DFT results

DFT-LDA run on tetragonal ZrO₂:Ge (P42/nmc, Ge at 6.25% of cations), in-plane lattice fixed to the polar phase's (001) plane at -2% biaxial strain, most stable orientation of this phase, one Zr₃₀Ge₂O₆₄ special quasirandom structure (remark: the same calculation in r2SCAN+rVV10 missed its lab check) finished: ΔE vs. polar Pca21 film = -42.7 meV per formula unit
r²SCAN run on Mg-doped antipolar orthorhombic Pbca Hf₀.₅Zr₀.₅O₂ with 3.12% Mg on the cation sites and 1.56% charge-compensating O vacancies on the O sites, in-plane lattice fixed to the polar phase's (001) plane at -1% biaxial strain, most stable orientation of this phase, one Zr₁₆Hf₁₅MgO₆₃ special quasirandom structure (remark: not checked against measurements) finished: ΔE vs. polar Pca21 film = -15.5 meV per formula unit
HSE06 on r²SCAN+rVV10 geometries run on tetragonal (P42/nmc) phase of HfO₂ doped with Mg on 3.12% of cation sites, with 1.56% of the O sites vacant for charge compensation, in-plane lattice fixed to the polar phase's (111) plane at +1% biaxial strain, most stable orientation of this phase, one Hf₃₁MgO₆₃ special quasirandom structure (remark: the same calculation in r2SCAN+rVV10 missed its lab check; the tetragonal cell is distorted, and is tetragonal only on average) finished: ΔE vs. polar Pca21 film = 48.7 meV per formula unit
r²SCAN run on Sr-doped polar orthorhombic ZrO₂ (Pca2₁) with Sr on 3.12% of cation sites and charge-compensating vacancies on 1.56% of O sites, in-plane lattice fixed to the polar phase's (111) plane at +1% biaxial strain, most stable orientation of this phase, one Zr₃₁SrO₆₃ special quasirandom structure (remark: not checked against measurements) finished: ΔE vs. polar Pca21 film = 0.0 meV per formula unit